Formula & Space group & System & Theory & Remark & Result \\
\hline
ordered Mg$_2$In$_{0.5}$Ga$_{0.5}$SbN$_4$ & Pm, monoclinic & - & SevenNet-0 (machine-learned potential) & - & energy of formation -0.37 eV per atom \\
ordered Sc$_{0.25}$In$_{0.25}$Al$_{0.5}$N & C2/m, monoclinic & biaxial ε$_∥$ = -0.8%, (100) plane & evGW@r²SCAN & - & computed band gap 3.76 eV \\
Y2ScAlS6 & R3 & - & TM & - & energy of formation -1.85 eV per atom \\
LaAgOSe & P4/nmm, tetragonal & uniaxially strained by -2% along [001] & DD-RSH-CAM+SOC & - & computed band gap 2.47 eV \\
Cd$_2$PdPtH$_8$ & C2/m, monoclinic & at the lattice parameters of Ca$_2$PdPtH$_8$ & HSE06 & - & computed smallest direct gap 2.823 eV \\
In$_4$Au$_4$BiSb$_3$ & P$\bar{4}$3m, cubic & - & AM05 & - & computed band gap 0.00 eV \\
Ba$_4$CoCuAg$_2$N$_2$ & I4/mmm, tetragonal & - & BEEF-vdW & - & density of states within about 0.2 eV of the Fermi level 0.574 states/eV per atom \\
ordered In$_{0.5}$Al$_{0.5}$Se$_{0.5}$S$_{0.5}$ & P3m1, trigonal & - & r²SCAN+D3(BJ) & - & volume 25.4 Å³ per atom \\
AgCuSc$_2$S$_4$ & I$\bar{4}$2m, tetragonal & - & SOGGA11 & doubtful: it includes the strain energy of another functional's geometry & energy of formation -1.02 eV per atom \\
Co$_2$AuCu & P4/mmm, tetragonal & - & PBEsol & - & elastic constant C12 179.9 GPa; elastic constant C13 160.7 GPa; elastic constant C33 250.3 GPa; elastic constant C44 112.3 GPa; largest spin moment on one atom 1.734 μB; Poisson's ratio (Hill average) 0.335 \\
ordered Zn$_{0.5}$Hg$_{0.5}$S & P$\bar{4}$m2, tetragonal & - & r2SCAN & - & density 6.060 g/cm³; mean distance to the nearest neighbour 2.402 Å; mean distance from Zn to its 4 nearest neighbours 2.351 Å; mean distance from Hg to its 4 nearest neighbours 2.556 Å \\
Al$_3$P$_2$As & P3m1, trigonal & +1.5% strain along [1$\bar{1}$00], no Poisson relaxation & r²SCANh & - & computed smallest direct gap 3.321 eV \\